Relaxed structures from a DFT study of interstitial H near the interface of pseudomorphic Al0.5Ga0.5N on GaN(0001)

They can include metastable forms and reference structures, such as a clean host or a free molecule. Learned potentials proposed many of the starting structures, and made any amorphous part.

A periodic cell (Al40Ga120HN160, charge +1), relaxed in r2SCAN:
321
Lattice="12.7344 0 0 0 11.0283 0 0 0 25.6158" pbc="T T T"
N 3.177 1.839 0.684
N 6.364 1.842 0.727
N 9.544 1.838 0.682
N 12.731 1.84 0.73
N 1.585 4.593 0.691
N 4.771 4.599 0.727
N 7.951 4.595 0.682
N 11.139 4.597 0.731
N 3.18 7.354 0.734
N 6.359 7.352 0.682
N 9.546 7.354 0.73
N 12.725 7.354 0.692
N 1.587 10.113 0.736
N 4.77 10.111 0.688
N 7.955 10.112 0.728
N 11.135 10.109 0.684
Ga 4.766 0.919 1.347
Ga 11.131 0.917 1.345
Ga 3.175 3.674 1.348
Ga 9.539 3.673 1.344
Ga 1.58 6.431 1.349
Ga 7.947 6.431 1.344
Ga 6.358 9.188 1.346
Ga 1.592 0.926 1.36
Ga 7.959 0.924 1.355
Ga 6.367 3.681 1.356
Ga 12.732 3.679 1.36
Ga 4.776 6.438 1.36
Ga 11.14 6.436 1.36
Ga 3.184 9.196 1.36
Ga 9.55 9.195 1.357
Ga 12.722 9.19 1.351
N 1.59 0.921 3.309
N 4.77 0.918 3.3
N 7.957 0.92 3.306
N 11.137 0.918 3.299
N 3.179 3.675 3.301
N 6.365 3.677 3.306
N 9.545 3.675 3.299
N 12.732 3.677 3.309
N 1.586 6.432 3.303
N 4.774 6.434 3.309
N 7.953 6.432 3.299
N 11.14 6.434 3.309
N 3.182 9.191 3.309
N 6.362 9.188 3.3
N 9.549 9.191 3.307
N 12.729 9.19 3.303
Ga 3.182 1.838 3.942
Ga 6.363 1.838 3.937
Ga 9.548 1.838 3.94
Ga 12.73 1.837 3.939
Ga 1.589 4.595 3.942
Ga 4.772 4.594 3.939
Ga 7.956 4.595 3.94
Ga 11.137 4.594 3.938
Ga 3.179 7.352 3.939
Ga 6.365 7.352 3.942
Ga 9.546 7.352 3.938
Ga 12.731 7.352 3.942
Ga 1.588 10.109 3.939
Ga 4.773 10.11 3.941
Ga 7.955 10.109 3.937
Ga 11.139 10.11 3.942
N 3.182 1.837 5.896
N 6.365 1.836 5.892
N 9.55 1.836 5.894
N 12.732 1.836 5.894
N 1.591 4.593 5.896
N 4.773 4.593 5.894
N 7.957 4.593 5.894
N 11.141 4.593 5.893
N -0.001 7.351 5.896
N 3.182 7.35 5.895
N 6.366 7.351 5.896
N 9.549 7.35 5.893
N 1.59 10.107 5.895
N 4.774 10.107 5.895
N 7.957 10.107 5.893
N 11.141 10.108 5.896
Ga 1.59 0.917 6.528
Ga 4.774 0.917 6.527
Ga 7.957 0.917 6.525
Ga 11.141 0.917 6.527
Ga 3.182 3.674 6.528
Ga 6.365 3.674 6.526
Ga 9.55 3.674 6.526
Ga 12.732 3.674 6.527
Ga 1.591 6.431 6.528
Ga 4.774 6.431 6.528
Ga 7.958 6.431 6.527
Ga 11.141 6.431 6.527
Ga -0.001 9.189 6.528
Ga 3.182 9.188 6.528
Ga 6.366 9.189 6.527
Ga 9.549 9.188 6.526
N 1.591 0.915 8.486
N 4.775 0.915 8.482
N 7.959 0.916 8.483
N 11.143 0.916 8.483
N 0 3.672 8.486
N 3.184 3.672 8.485
N 6.367 3.672 8.485
N 9.552 3.672 8.481
N 1.593 6.43 8.485
N 4.775 6.43 8.487
N 7.96 6.43 8.483
N 11.143 6.429 8.485
N 0.001 9.187 8.484
N 3.183 9.186 8.487
N 6.367 9.187 8.483
N 9.551 9.187 8.484
Ga -0.001 1.834 9.116
Ga 3.185 1.834 9.113
Ga 6.366 1.832 9.114
Ga 9.552 1.835 9.112
Ga 1.592 4.592 9.113
Ga 4.775 4.59 9.115
Ga 7.961 4.591 9.109
Ga 11.142 4.591 9.115
Ga 0.002 7.35 9.113
Ga 3.183 7.348 9.117
Ga 6.369 7.35 9.113
Ga 9.552 7.349 9.113
Ga 1.591 10.105 9.117
Ga 4.776 10.107 9.113
Ga 7.959 10.106 9.113
Ga 11.144 10.107 9.113
N 0 1.832 11.078
N 3.187 1.832 11.071
N 6.366 1.829 11.074
N 9.555 1.834 11.069
N 1.595 4.592 11.071
N 4.775 4.588 11.078
N 7.965 4.589 11.066
N 11.143 4.589 11.076
N 0.006 7.349 11.072
N 3.184 7.346 11.08
N 6.373 7.349 11.072
N 9.554 7.347 11.073
N 1.592 10.102 11.079
N 4.777 10.106 11.071
N 7.96 10.104 11.073
N 11.148 10.106 11.071
Ga 1.594 0.914 11.7
Ga 4.775 0.912 11.709
Ga 7.963 0.915 11.697
Ga 11.142 0.913 11.708
Ga 0.003 3.672 11.698
Ga 3.181 3.668 11.704
Ga 6.374 3.669 11.691
Ga 9.552 3.669 11.707
Ga 1.592 6.427 11.709
Ga 4.78 6.428 11.696
Ga 7.965 6.425 11.699
Ga 11.147 6.429 11.697
Ga -0.001 9.185 11.709
Ga 3.187 9.187 11.7
Ga 6.368 9.189 11.703
Ga 9.555 9.187 11.696
N 6.408 3.683 13.647
N 1.625 0.93 13.659
N 4.747 0.894 13.682
N 7.995 0.932 13.654
N 11.114 0.896 13.679
N 3.151 3.648 13.675
N 0.035 3.689 13.656
N 9.525 3.651 13.677
N 1.566 6.41 13.684
N 4.816 6.443 13.661
N 7.941 6.406 13.667
N 11.181 6.446 13.654
N 3.218 9.201 13.662
N 6.34 9.174 13.672
N 9.586 9.205 13.653
N 12.706 9.167 13.681
Ga 4.783 4.572 14.238
Al 7.966 4.588 14.248
Al 6.39 7.353 14.225
Ga 0.002 1.834 14.265
Al 3.186 1.829 14.254
Ga 6.373 1.829 14.264
Al 9.555 1.833 14.254
Al 1.594 4.588 14.253
Ga 11.146 4.59 14.264
Al 0.003 7.348 14.253
Ga 3.19 7.346 14.258
Ga 9.56 7.349 14.258
Ga 1.593 10.104 14.267
Al 4.78 10.103 14.257
Ga 7.966 10.107 14.263
Al 11.145 10.106 14.254
N 6.372 7.336 16.116
N 3.153 1.813 16.156
N 6.399 1.844 16.23
N 9.52 1.813 16.153
N 0.031 1.851 16.23
N 1.562 4.573 16.158
N 4.814 4.58 16.201
N 7.93 4.569 16.15
N 11.174 4.607 16.227
N 3.238 7.349 16.243
N 12.709 7.329 16.156
N 9.592 7.369 16.221
N 1.625 10.117 16.237
N 4.743 10.078 16.164
N 7.993 10.122 16.228
N 11.113 10.087 16.155
Al 4.837 6.398 16.665
Al 1.595 0.92 16.784
Ga 4.77 0.908 16.795
Al 7.967 0.915 16.789
Ga 11.135 0.912 16.794
Al 0.002 3.673 16.79
Ga 3.178 3.665 16.784
Al 6.38 3.664 16.783
Ga 9.547 3.663 16.792
Ga 1.589 6.424 16.775
Ga 7.975 6.422 16.78
Al 11.148 6.428 16.781
Al 3.188 9.179 16.779
Ga 6.37 9.179 16.785
Al 9.559 9.189 16.788
Ga 12.724 9.183 16.792
N 5.003 6.407 18.58
N 7.988 0.94 18.687
N 1.621 0.956 18.684
N 0.028 3.697 18.688
N 6.392 3.705 18.684
N 7.975 6.402 18.747
N 11.158 6.441 18.678
H 4.409 7.235 18.65
N 3.199 9.201 18.699
N 9.583 9.21 18.687
N 4.736 0.892 18.76
N 11.107 0.9 18.758
N 9.516 3.648 18.755
N 3.145 3.67 18.754
N 1.493 6.406 18.755
N 6.335 9.16 18.756
N 12.695 9.17 18.763
Al 3.178 1.838 19.33
Ga 6.372 1.841 19.328
Al 9.542 1.832 19.329
Ga 12.726 1.85 19.332
Al 1.57 4.578 19.339
Ga 4.772 4.569 19.339
Al 7.962 4.585 19.326
Ga 11.138 4.591 19.332
Al 12.651 7.349 19.332
Al 6.485 7.361 19.341
Ga 9.57 7.359 19.333
Al 4.778 10.104 19.342
Ga 7.969 10.122 19.329
Al 11.126 10.113 19.331
Ga 1.556 10.167 19.337
Ga 2.781 7.533 19.513
N 3.142 1.823 21.22
N 9.509 1.817 21.221
N 1.546 4.576 21.227
N 7.917 4.576 21.217
N 6.329 7.333 21.213
N 12.688 7.333 21.223
N 4.732 10.088 21.228
N 11.101 10.09 21.222
N 0.024 1.858 21.291
N 6.391 1.862 21.288
N 4.795 4.628 21.282
N 11.166 4.615 21.292
N 3.177 7.383 21.337
N 9.576 7.373 21.293
N 1.616 10.133 21.293
N 7.983 10.13 21.289
Al 1.588 0.933 21.873
Ga 4.763 0.922 21.869
Al 7.957 0.925 21.867
Ga 11.124 0.915 21.869
Ga 3.165 3.673 21.874
Al 6.368 3.683 21.865
Ga 9.534 3.669 21.868
Al 12.724 3.675 21.873
Ga 1.533 6.401 21.922
Al 4.78 6.441 21.865
Ga 7.951 6.423 21.875
Al 11.131 6.434 21.876
Al 3.183 9.231 21.909
Ga 6.357 9.19 21.873
Al 9.548 9.196 21.87
Ga 12.711 9.19 21.877
N 1.622 0.943 23.762
N 4.735 0.903 23.822
N 7.987 0.943 23.758
N 11.102 0.901 23.823
N 0.029 3.699 23.762
N 3.143 3.66 23.824
N 6.393 3.703 23.755
N 9.509 3.658 23.822
N 1.544 6.412 23.849
N 7.917 6.415 23.823
N 4.8 6.462 23.751
N 11.171 6.456 23.764
N 3.212 9.219 23.781
N 6.326 9.173 23.823
N 9.58 9.213 23.76
N 12.694 9.172 23.827
Al 3.175 1.838 24.408
Ga 6.367 1.846 24.396
Al 9.541 1.838 24.404
Ga 12.731 1.843 24.401
Al 1.58 4.587 24.419
Ga 4.774 4.603 24.398
Al 7.949 4.594 24.405
Ga 11.139 4.599 24.401
Ga 3.183 7.359 24.409
Al 6.357 7.354 24.406
Ga 9.548 7.359 24.401
Al 12.716 7.355 24.42
Ga 1.585 10.12 24.41
Al 4.771 10.115 24.414
Ga 7.959 10.116 24.398
Al 11.131 10.111 24.407

A periodic cell (Al40Ga120HN160, charge -1), relaxed in r2SCAN:
321
Lattice="12.7344 0 0 0 11.0283 0 0 0 25.6158" pbc="T T T"
N 3.169 1.846 0.685
N 6.356 1.849 0.727
N 9.534 1.846 0.684
N 12.72 1.848 0.734
N 1.575 4.596 0.696
N 4.763 4.606 0.722
N 7.943 4.602 0.68
N 11.129 4.604 0.734
N 3.169 7.363 0.72
N 6.348 7.359 0.677
N 9.534 7.362 0.731
N 12.71 7.364 0.702
N 1.573 10.124 0.746
N 4.765 10.121 0.694
N 7.945 10.118 0.729
N 11.123 10.118 0.689
Ga 4.758 0.927 1.339
Ga 7.949 0.93 1.347
Ga 11.122 0.925 1.34
Ga 3.168 3.682 1.338
Ga 6.357 3.689 1.344
Ga 9.53 3.681 1.337
Ga 1.573 6.439 1.331
Ga 4.762 6.446 1.341
Ga 7.935 6.438 1.333
Ga 3.175 9.201 1.343
Ga 6.349 9.193 1.337
Ga 12.71 9.199 1.347
Ga 1.583 0.936 1.355
Ga 12.724 3.687 1.355
Ga 11.128 6.444 1.355
Ga 9.539 9.201 1.35
N 1.584 0.928 3.309
N 4.764 0.925 3.298
N 7.951 0.925 3.303
N 11.13 0.924 3.299
N 3.173 3.681 3.298
N 6.359 3.683 3.301
N 9.538 3.68 3.297
N 12.725 3.683 3.309
N 1.579 6.438 3.295
N 4.766 6.44 3.3
N 7.946 6.437 3.295
N 11.132 6.439 3.308
N 3.175 9.197 3.302
N 6.356 9.193 3.297
N 9.542 9.197 3.306
N 12.721 9.196 3.305
Ga 3.176 1.845 3.936
Ga 6.357 1.844 3.929
Ga 9.541 1.843 3.934
Ga 12.723 1.843 3.934
Ga 1.584 4.602 3.933
Ga 4.766 4.601 3.929
Ga 7.949 4.601 3.932
Ga 11.131 4.599 3.933
Ga 3.173 7.357 3.927
Ga 6.357 7.357 3.932
Ga 9.538 7.357 3.931
Ga 12.726 7.357 3.934
Ga 1.582 10.115 3.931
Ga 4.766 10.114 3.931
Ga 7.948 10.114 3.93
Ga 11.132 10.116 3.937
N 3.178 1.841 5.891
N 6.362 1.84 5.886
N 9.546 1.84 5.889
N 12.728 1.84 5.891
N 1.587 4.597 5.89
N 4.77 4.597 5.887
N 7.954 4.597 5.888
N 11.137 4.597 5.889
N 3.178 7.354 5.886
N 6.362 7.354 5.888
N 9.545 7.354 5.888
N 12.729 7.354 5.89
N 1.586 10.111 5.888
N 4.77 10.111 5.888
N 7.953 10.111 5.887
N 11.137 10.112 5.892
Ga 1.586 0.92 6.524
Ga 4.771 0.92 6.52
Ga 7.954 0.921 6.521
Ga 11.138 0.921 6.525
Ga 3.179 3.679 6.523
Ga 6.361 3.677 6.521
Ga 9.547 3.678 6.522
Ga 12.729 3.678 6.523
Ga 1.588 6.436 6.522
Ga 4.769 6.435 6.521
Ga 7.954 6.435 6.521
Ga 11.138 6.435 6.522
Ga 3.178 9.191 6.521
Ga 6.362 9.192 6.521
Ga 9.545 9.192 6.522
Ga 12.73 9.192 6.523
N 1.59 0.916 8.48
N 4.774 0.917 8.473
N 7.959 0.918 8.476
N 11.143 0.918 8.478
N -0.001 3.674 8.479
N 3.182 3.674 8.477
N 6.366 3.673 8.477
N 9.553 3.674 8.475
N 1.592 6.432 8.476
N 4.775 6.431 8.478
N 7.96 6.432 8.475
N 11.144 6.431 8.478
N 0 9.189 8.478
N 3.182 9.188 8.477
N 6.367 9.189 8.475
N 9.551 9.189 8.477
Ga -0.001 1.836 9.117
Ga 3.184 1.835 9.11
Ga 6.365 1.833 9.111
Ga 9.552 1.837 9.113
Ga 1.592 4.595 9.111
Ga 4.774 4.592 9.113
Ga 7.962 4.593 9.106
Ga 11.142 4.593 9.116
Ga 3.182 7.35 9.115
Ga 0.002 7.351 9.114
Ga 6.369 7.351 9.11
Ga 9.553 7.351 9.112
Ga 1.591 10.106 9.117
Ga 4.774 10.108 9.109
Ga 7.959 10.107 9.111
Ga 11.144 10.109 9.113
N 0.002 1.833 11.073
N 3.188 1.83 11.061
N 6.368 1.826 11.065
N 9.558 1.835 11.065
N 1.596 4.594 11.062
N 4.777 4.585 11.069
N 7.97 4.588 11.054
N 11.146 4.59 11.071
N 0.01 7.349 11.066
N 3.186 7.346 11.07
N 6.376 7.349 11.062
N 9.559 7.348 11.065
N 1.594 10.102 11.073
N 4.777 10.106 11.06
N 7.964 10.104 11.064
N 11.15 10.107 11.065
Ga 1.597 0.913 11.704
Ga 4.776 0.911 11.712
Ga 7.966 0.914 11.7
Ga 11.145 0.913 11.714
Ga 0.007 3.674 11.705
Ga 3.179 3.665 11.702
Ga 6.38 3.666 11.688
Ga 9.556 3.67 11.713
Ga 1.597 6.428 11.717
Ga 4.782 6.428 11.697
Ga 7.97 6.423 11.697
Ga 11.152 6.43 11.703
Ga 0.002 9.184 11.715
Ga 3.189 9.184 11.707
Ga 6.369 9.191 11.699
Ga 9.558 9.187 11.7
N 8.002 0.929 13.649
N 6.422 3.675 13.631
N 4.824 6.438 13.648
N 9.592 9.203 13.649
N 1.628 0.926 13.654
N 4.749 0.891 13.675
N 11.119 0.895 13.677
N 3.147 3.64 13.659
N 0.041 3.69 13.655
N 9.533 3.651 13.676
N 1.576 6.411 13.68
N 7.953 6.402 13.652
N 11.191 6.446 13.652
N 3.222 9.196 13.657
N 6.344 9.178 13.655
N 12.709 9.166 13.676
Ga 4.787 4.557 14.226
Al 6.401 7.355 14.212
Ga 0.009 1.834 14.278
Al 3.188 1.826 14.263
Ga 6.378 1.825 14.273
Al 9.559 1.832 14.263
Al 1.602 4.591 14.267
Al 7.97 4.587 14.256
Ga 11.155 4.592 14.278
Al 0.015 7.348 14.268
Ga 3.203 7.341 14.292
Ga 9.567 7.346 14.272
Ga 1.599 10.1 14.282
Al 4.781 10.098 14.266
Ga 7.97 10.103 14.271
Al 11.151 10.103 14.264
N 6.402 7.35 16.077
N 3.155 1.802 16.156
N 6.409 1.829 16.224
N 9.525 1.813 16.156
N 0.036 1.855 16.232
N 4.821 4.539 16.153
N 1.572 4.577 16.161
N 7.939 4.567 16.151
N 11.185 4.61 16.233
N 12.723 7.334 16.156
N 9.605 7.366 16.222
N 1.626 10.115 16.234
N 4.745 10.073 16.16
N 8.001 10.117 16.225
N 11.117 10.089 16.157
N 3.27 7.337 16.261
Al 4.894 6.364 16.667
Al 1.601 0.915 16.804
Ga 4.773 0.897 16.811
Al 7.974 0.906 16.798
Ga 11.142 0.913 16.807
Al 0.019 3.682 16.807
Ga 3.189 3.663 16.792
Al 6.39 3.655 16.799
Ga 9.556 3.667 16.805
Ga 1.607 6.432 16.841
Ga 7.973 6.423 16.808
Al 11.167 6.436 16.801
Al 3.192 9.174 16.834
Ga 6.368 9.169 16.789
Al 9.566 9.185 16.798
Ga 12.731 9.182 16.815
N 5.357 6.134 18.429
N 8.013 0.904 18.691
N 1.606 0.98 18.695
N 6.469 3.592 18.69
N 0.043 3.709 18.7
N 11.177 6.456 18.69
N 9.591 9.212 18.694
N 3.143 9.293 18.711
N 4.744 0.882 18.772
N 11.112 0.908 18.767
N 9.542 3.645 18.763
N 3.168 3.667 18.755
N 1.449 6.425 18.777
N 8.049 6.407 18.767
H 4.466 6.662 18.846
N 6.329 9.143 18.753
N 12.679 9.189 18.776
Al 3.177 1.838 19.33
Ga 6.394 1.786 19.338
Al 9.546 1.829 19.333
Ga 12.732 1.869 19.337
Ga 4.857 4.511 19.314
Al 1.596 4.626 19.342
Al 7.975 4.578 19.32
Ga 11.159 4.61 19.333
Al 6.481 7.318 19.312
Ga 9.601 7.364 19.347
Al 12.685 7.365 19.349
Al 4.739 10.075 19.342
Ga 7.964 10.093 19.33
Al 11.125 10.121 19.34
Ga 1.559 10.165 19.349
Ga 3.05 7.429 19.483
N 3.133 1.831 21.227
N 9.499 1.821 21.229
N 1.538 4.592 21.24
N 7.913 4.577 21.22
N 6.31 7.33 21.202
N 12.652 7.351 21.246
N 4.71 10.09 21.241
N 11.084 10.102 21.235
N 0.009 1.877 21.304
N 6.387 1.853 21.305
N 4.797 4.624 21.278
N 11.158 4.627 21.303
N 9.564 7.382 21.314
N 7.969 10.126 21.297
N 1.583 10.166 21.318
N 3.092 7.436 21.482
Al 4.714 6.469 21.821
Ga 4.751 0.92 21.864
Al 7.949 0.921 21.869
Ga 11.118 0.925 21.869
Al 1.573 0.951 21.875
Ga 3.163 3.69 21.858
Al 6.359 3.685 21.859
Ga 9.528 3.676 21.861
Al 12.722 3.694 21.871
Ga 1.513 6.438 21.922
Ga 7.927 6.43 21.86
Al 11.117 6.447 21.883
Al 3.138 9.245 21.926
Ga 6.331 9.182 21.857
Al 9.535 9.201 21.873
Ga 12.702 9.201 21.88
N 4.79 6.466 23.743
N 4.727 0.915 23.829
N 7.98 0.946 23.765
N 11.091 0.909 23.831
N 1.608 0.963 23.772
N 0.015 3.707 23.769
N 3.132 3.671 23.825
N 6.388 3.708 23.758
N 9.499 3.664 23.826
N 7.903 6.421 23.824
N 11.153 6.463 23.778
N 6.311 9.178 23.824
N 9.568 9.222 23.77
N 12.679 9.183 23.844
N 3.196 9.259 23.814
N 1.511 6.412 23.877
Al 9.531 1.845 24.4
Al 3.167 1.852 24.4
Ga 6.357 1.854 24.386
Ga 12.719 1.855 24.396
Al 1.568 4.597 24.414
Ga 4.764 4.617 24.378
Al 7.939 4.602 24.395
Ga 11.129 4.607 24.396
Ga 3.163 7.373 24.366
Al 6.338 7.356 24.389
Ga 9.53 7.364 24.392
Al 12.701 7.363 24.422
Ga 1.569 10.138 24.412
Al 4.761 10.128 24.413
Ga 7.942 10.118 24.39
Al 11.119 10.119 24.406

A periodic cell (Al40Ga120HN160, charge +1), relaxed in r2SCAN:
321
Lattice="12.7344 0 0 0 11.0283 0 0 0 25.6158" pbc="T T T"
N 0 1.839 0.732
N 3.18 1.837 0.686
N 6.367 1.839 0.731
N 9.547 1.837 0.685
N 1.589 4.594 0.686
N 4.775 4.596 0.732
N 7.955 4.594 0.684
N 11.143 4.596 0.731
N 3.184 7.353 0.731
N 6.363 7.351 0.684
N 9.551 7.353 0.731
N 12.732 7.351 0.686
N 1.592 10.11 0.732
N 4.772 10.108 0.686
N 7.959 10.11 0.73
N 11.139 10.108 0.685
Ga 4.769 0.916 1.344
Ga 11.135 0.915 1.344
Ga 3.176 3.673 1.345
Ga 9.543 3.673 1.343
Ga 1.585 6.43 1.345
Ga 7.952 6.43 1.343
Ga 6.36 9.187 1.343
Ga 12.727 9.187 1.344
Ga 1.596 0.922 1.357
Ga 7.963 0.922 1.355
Ga 0.004 3.679 1.357
Ga 6.371 3.679 1.357
Ga 4.78 6.436 1.357
Ga 11.146 6.436 1.356
Ga 3.188 9.193 1.357
Ga 9.555 9.193 1.355
N 1.593 0.92 3.309
N 4.772 0.918 3.301
N 7.959 0.92 3.308
N 11.139 0.918 3.301
N 0.001 3.677 3.309
N 3.18 3.675 3.302
N 6.367 3.677 3.309
N 9.547 3.675 3.3
N 1.589 6.432 3.301
N 4.776 6.434 3.309
N 7.955 6.432 3.3
N 11.143 6.434 3.308
N 3.184 9.191 3.309
N 6.364 9.189 3.3
N 9.551 9.191 3.307
N 12.731 9.189 3.301
Ga 3.183 1.838 3.94
Ga 6.365 1.838 3.936
Ga 9.55 1.839 3.938
Ga 12.732 1.837 3.936
Ga 1.591 4.595 3.94
Ga 4.773 4.595 3.937
Ga 7.958 4.596 3.939
Ga 11.14 4.594 3.935
Ga 0 7.352 3.939
Ga 3.182 7.351 3.937
Ga 6.367 7.353 3.939
Ga 9.548 7.352 3.935
Ga 1.59 10.108 3.936
Ga 4.775 10.11 3.939
Ga 7.957 10.109 3.935
Ga 11.142 10.109 3.938
N -0.001 1.838 5.894
N 3.183 1.839 5.897
N 6.365 1.838 5.894
N 9.55 1.838 5.895
N 1.591 4.595 5.897
N 4.774 4.595 5.896
N 7.957 4.595 5.896
N 11.141 4.595 5.894
N 0 7.352 5.896
N 3.182 7.352 5.895
N 6.366 7.352 5.896
N 9.549 7.352 5.893
N 1.591 10.109 5.894
N 4.774 10.11 5.896
N 7.957 10.109 5.893
N 11.142 10.109 5.894
Ga 1.59 0.918 6.525
Ga 4.774 0.919 6.526
Ga 7.957 0.919 6.524
Ga 11.141 0.919 6.523
Ga 3.183 3.676 6.527
Ga 6.365 3.676 6.526
Ga 9.55 3.676 6.524
Ga 12.733 3.676 6.525
Ga 1.591 6.433 6.526
Ga 4.774 6.433 6.526
Ga 7.958 6.434 6.524
Ga 11.141 6.433 6.523
Ga -0.001 9.19 6.524
Ga 3.182 9.19 6.525
Ga 6.366 9.191 6.525
Ga 9.549 9.19 6.523
N 1.591 0.918 8.487
N 4.774 0.92 8.486
N 7.956 0.919 8.484
N 11.141 0.918 8.481
N -0.001 3.676 8.486
N 3.183 3.676 8.488
N 6.365 3.677 8.488
N 9.549 3.676 8.482
N 1.591 6.432 8.486
N 4.774 6.433 8.489
N 7.958 6.434 8.483
N 11.141 6.433 8.484
N -0.001 9.19 8.483
N 3.182 9.189 8.486
N 6.366 9.191 8.483
N 9.549 9.191 8.483
Ga 3.183 1.838 9.113
Ga 6.365 1.838 9.114
Ga 9.55 1.838 9.108
Ga 12.731 1.836 9.111
Ga 1.591 4.595 9.113
Ga 4.773 4.595 9.117
Ga 7.959 4.596 9.11
Ga 11.14 4.595 9.111
Ga 0 7.352 9.11
Ga 3.182 7.352 9.114
Ga 6.368 7.354 9.111
Ga 9.549 7.353 9.111
Ga 1.589 10.107 9.113
Ga 4.775 10.11 9.111
Ga 7.957 10.109 9.112
Ga 11.142 10.11 9.109
N 3.183 1.839 11.078
N 6.363 1.838 11.079
N 9.552 1.838 11.067
N 12.728 1.835 11.074
N 1.593 4.595 11.077
N 4.772 4.595 11.086
N 7.96 4.598 11.07
N 11.139 4.595 11.073
N 0.002 7.351 11.07
N 3.181 7.351 11.079
N 6.37 7.356 11.071
N 9.549 7.352 11.073
N 1.588 10.105 11.076
N 4.776 10.112 11.071
N 7.957 10.11 11.074
N 11.144 10.11 11.069
Ga 1.586 0.915 11.692
Ga 4.774 0.918 11.707
Ga 7.961 0.92 11.695
Ga 11.137 0.916 11.705
Ga 3.179 3.674 11.705
Ga 6.372 3.677 11.696
Ga 9.548 3.673 11.701
Ga 12.729 3.674 11.691
Ga 1.589 6.433 11.706
Ga 4.779 6.44 11.696
Ga 7.959 6.435 11.704
Ga 11.143 6.435 11.694
Ga 3.185 9.192 11.696
Ga 6.366 9.194 11.704
Ga 9.551 9.192 11.695
Ga 12.729 9.187 11.705
N 1.614 0.93 13.652
N 4.742 0.904 13.684
N 7.989 0.942 13.654
N 11.108 0.899 13.678
N 0.024 3.689 13.651
N 3.15 3.656 13.7
N 6.4 3.7 13.661
N 9.52 3.656 13.67
N 1.563 6.412 13.684
N 7.933 6.42 13.675
N 4.814 6.455 13.661
N 11.175 6.452 13.652
N 3.217 9.208 13.656
N 6.337 9.182 13.674
N 9.582 9.211 13.652
N 12.7 9.167 13.676
Al 3.175 1.823 14.235
Al 1.577 4.594 14.235
Ga 4.774 4.597 14.226
Al 7.972 4.603 14.246
Al 6.382 7.367 14.247
Ga 6.37 1.84 14.264
Al 9.551 1.84 14.253
Ga 12.728 1.834 14.261
Ga 11.135 4.598 14.255
Al 12.733 7.349 14.255
Ga 3.187 7.354 14.263
Ga 9.556 7.358 14.266
Ga 1.587 10.098 14.257
Al 4.777 10.111 14.256
Ga 7.964 10.116 14.264
Al 11.142 10.108 14.254
N 3.116 1.75 16.143
N 1.492 4.578 16.143
N 7.973 4.593 16.144
N 6.377 7.383 16.145
N 9.52 1.824 16.153
N 0.025 1.852 16.233
N 6.399 1.863 16.231
N 11.151 4.623 16.219
N 5.01 4.736 16.199
N 12.706 7.32 16.154
N 3.223 7.367 16.23
N 9.591 7.38 16.228
N 1.609 10.088 16.221
N 4.743 10.098 16.157
N 8.001 10.142 16.226
N 11.112 10.088 16.153
Al 1.546 0.841 16.796
Ga 4.781 0.91 16.812
Al 7.973 0.923 16.797
Ga 11.122 0.905 16.803
Al 6.487 3.669 16.8
Ga 9.554 3.672 16.803
Al 12.655 3.675 16.796
Ga 1.588 6.442 16.812
Ga 7.972 6.445 16.801
Al 11.144 6.44 16.797
Al 4.836 6.553 16.798
Al 3.188 9.195 16.796
Ga 6.38 9.22 16.803
Al 9.557 9.198 16.796
Ga 12.712 9.166 16.802
Ga 2.739 3.413 16.903
H 4.34 4.38 16.879
N 1.623 0.933 18.684
N 7.993 0.943 18.689
N 0.03 3.695 18.685
N 6.405 3.698 18.683
N 4.814 6.459 18.682
N 11.177 6.452 18.69
N 3.219 9.21 18.689
N 9.585 9.213 18.69
N 4.742 0.902 18.763
N 11.108 0.899 18.761
N 3.13 3.644 18.751
N 9.518 3.658 18.761
N 1.561 6.413 18.763
N 7.929 6.417 18.758
N 6.337 9.177 18.76
N 12.699 9.168 18.76
Ga -0.001 1.838 19.341
Ga 6.379 1.84 19.341
Al 9.545 1.836 19.338
Ga 4.799 4.61 19.337
Al 7.961 4.599 19.34
Ga 11.141 4.604 19.345
Ga 3.192 7.36 19.341
Al 6.373 7.357 19.339
Ga 9.56 7.361 19.338
Al 12.724 7.35 19.339
Ga 1.595 10.101 19.343
Al 4.773 10.102 19.337
Ga 7.97 10.117 19.34
Al 11.135 10.105 19.337
Al 3.179 1.802 19.36
Al 1.559 4.609 19.36
N 3.145 1.815 21.232
N 9.514 1.818 21.226
N 1.553 4.573 21.232
N 7.92 4.575 21.225
N 6.33 7.331 21.224
N 12.698 7.33 21.226
N 4.738 10.089 21.224
N 11.106 10.088 21.225
N 0.03 1.856 21.295
N 6.396 1.857 21.294
N 4.799 4.61 21.281
N 11.172 4.613 21.297
N 3.214 7.369 21.294
N 9.581 7.37 21.295
N 1.622 10.126 21.296
N 7.989 10.128 21.296
Al 1.59 0.918 21.878
Ga 4.769 0.91 21.877
Al 7.963 0.921 21.873
Ga 11.13 0.912 21.873
Ga 3.17 3.669 21.878
Al 6.371 3.678 21.871
Ga 9.539 3.669 21.874
Al 12.733 3.676 21.878
Ga 1.58 6.432 21.878
Al 4.779 6.438 21.871
Ga 7.95 6.429 21.873
Al 11.145 6.436 21.874
Al 3.188 9.193 21.874
Ga 6.358 9.185 21.872
Al 9.554 9.193 21.872
Ga 12.722 9.184 21.874
N 1.625 0.939 23.765
N 4.739 0.899 23.827
N 7.992 0.94 23.763
N 11.107 0.899 23.826
N 0.034 3.696 23.765
N 3.148 3.656 23.826
N 6.399 3.698 23.76
N 9.514 3.656 23.826
N 1.556 6.413 23.827
N 7.923 6.413 23.825
N 4.81 6.452 23.76
N 11.177 6.454 23.763
N 3.218 9.21 23.763
N 6.331 9.17 23.825
N 9.585 9.211 23.762
N 12.699 9.17 23.826
Ga 0.002 1.84 24.402
Al 3.179 1.835 24.408
Ga 6.371 1.841 24.4
Al 9.546 1.836 24.406
Al 1.586 4.593 24.409
Ga 4.779 4.598 24.402
Al 7.954 4.594 24.405
Ga 11.145 4.598 24.4
Al 6.363 7.35 24.405
Ga 3.188 7.355 24.4
Ga 9.555 7.356 24.399
Al 12.729 7.35 24.408
Ga 1.595 10.11 24.401
Al 4.771 10.106 24.407
Ga 7.963 10.112 24.398
Al 11.138 10.107 24.406
